r2SCAN meta-GGA run on Mn₂Fe₂O₅ (C2/m, No. 12) finished: crystal density = 5.11 g cm⁻³, E_hull (compound itself excluded from the hull) = 54 meV per atom, cohesive energy of the solid = 5.11 eV/atom, density of states at the Fermi level = 0.09 per eV per atom
r2SCAN meta-GGA run on Nb₅N₆ (P6₃/mcm, No. 193) finished: crystal density = 7.45 g cm⁻³, E_hull (compound itself excluded from the hull) = -33 meV per atom, cohesive energy of the solid = 6.82 eV/atom, density of states at the Fermi level = 0.41 per eV per atom
r2SCAN meta-GGA run on LiRh₃NbO₈ (R3̄m, No. 166) finished: crystal density = 5.84 g cm⁻³, E_hull (compound itself excluded from the hull) = 150 meV per atom, cohesive energy of the solid = 5.11 eV/atom, density of states at the Fermi level = 0.16 per eV per atom
r2SCAN meta-GGA run on Ca₂Au₂Ge (C2/c, No. 15) finished: crystal density = 8.12 g cm⁻³, E_hull (compound itself excluded from the hull) = 74 meV per atom, cohesive energy of the solid = 3.72 eV/atom, density of states at the Fermi level = 0.27 per eV per atom
r2SCAN meta-GGA run on WNiIr (P2₁/m, No. 11) finished: crystal density = 17.83 g cm⁻³, cohesive energy of the solid = 6.78 eV/atom, density of states at the Fermi level = 0.77 per eV per atom
r2SCAN+rVV10 run on αII-VO(PO₄) finished: crystal density = 3.51 g cm⁻³, E_hull (compound itself excluded from the hull) = -90 meV per atom, cohesive energy of the solid = 5.72 eV/atom
r2SCAN+rVV10 run on MnNi₂Pd (P4/mmm, No. 123) finished: crystal density = 9.39 g cm⁻³, E_hull (compound itself excluded from the hull) = 61 meV per atom, cohesive energy of the solid = 4.65 eV/atom, density of states at the Fermi level = 0.47 per eV per atom
r2SCAN meta-GGA run on NaMoO2 (R-3m) finished: crystal density = 5.97 g cm⁻³, E_hull (compound itself excluded from the hull) = 138 meV per atom, cohesive energy of the solid = 4.92 eV/atom, density of states at the Fermi level = 0.11 per eV per atom
r2SCAN+rVV10 run on Li₂Mo₂N₃S (P3m1, No. 156) finished: crystal density = 5.43 g cm⁻³, E_hull (compound itself excluded from the hull) = 106 meV per atom, cohesive energy of the solid = 4.92 eV/atom, density of states at the Fermi level = 0.25 per eV per atom
r2SCAN+U run on MnAs2O4 (P21) finished: crystal density = 4.08 g cm⁻³, E_hull (compound itself excluded from the hull) = -36 meV per atom
r2SCAN+U+rVV10 run on CsFeI₄ (I4̄, No. 82) finished: crystal density = 4.52 g cm⁻³, E_hull (compound itself excluded from the hull) = 28 meV per atom
r2SCAN meta-GGA run on NaCuFe₂S₄ (P1̄, No. 2) finished: crystal density = 3.35 g cm⁻³, E_hull (compound itself excluded from the hull) = 71 meV per atom, cohesive energy of the solid = 3.92 eV/atom
r2SCAN meta-GGA run on SrBe3O4 (P-62c) finished: crystal density = 3.65 g cm⁻³, cohesive energy of the solid = 6.06 eV/atom
DFT (PBE) run on KAlPCl₇ (R3, No. 146) finished: crystal density = 1.49 g cm⁻³, E_hull (compound itself excluded from the hull) = 36 meV per atom, cohesive energy of the solid = 3.13 eV/atom
r2SCAN+D4 run on La2O2Se (C2/m) finished: crystal density = 6.13 g cm⁻³
DFT (PBE) run on MgMn2F6 (C2/m) finished: crystal density = 3.57 g cm⁻³, E_hull (compound itself excluded from the hull) = 11 meV per atom, cohesive energy of the solid = 4.52 eV/atom
r2SCAN+rVV10 run on SmTe₂ (P4/nmm, No. 129) finished: crystal density = 7.48 g cm⁻³, density of states at the Fermi level = 0.18 per eV per atom
DFT (PBE) run on La₄Ni₃Zn₅ (Pm, No. 6) finished: crystal density = 7.13 g cm⁻³, E_hull (compound itself excluded from the hull) = 16 meV per atom, cohesive energy of the solid = 3.43 eV/atom, density of states at the Fermi level = 0.62 per eV per atom
r2SCAN meta-GGA run on LaIrPtGeSi (P4/nmm, No. 129) finished: crystal density = 11.33 g cm⁻³, E_hull (compound itself excluded from the hull) = -27 meV per atom, cohesive energy of the solid = 6.17 eV/atom, density of states at the Fermi level = 0.34 per eV per atom
r2SCAN meta-GGA run on half-Heusler LiInSn (F-43m) finished: crystal density = 5.26 g cm⁻³, E_hull (compound itself excluded from the hull) = -43 meV per atom, cohesive energy of the solid = 2.71 eV/atom, density of states at the Fermi level = 0.02 per eV per atom
r2SCAN+rVV10 run on V2OF5 (P4cc) finished: crystal density = 3.34 g cm⁻³, E_hull (compound itself excluded from the hull) = 40 meV per atom, cohesive energy of the solid = 5.28 eV/atom
r2SCAN+U run on NiMn₁₂Cl₂₆ (P3̄, No. 147) finished: crystal density = 3.05 g cm⁻³, E_hull (compound itself excluded from the hull) = 18 meV per atom
DFT (PBE) run on TmOs2 (P63/mmc) finished: crystal density = 17.15 g cm⁻³, E_hull (compound itself excluded from the hull) = -209 meV per atom, density of states at the Fermi level = 1.06 per eV per atom
r2SCAN+rVV10 run on BaFeON (Cmcm, No. 63) finished: crystal density = 6.04 g cm⁻³, cohesive energy of the solid = 5.17 eV/atom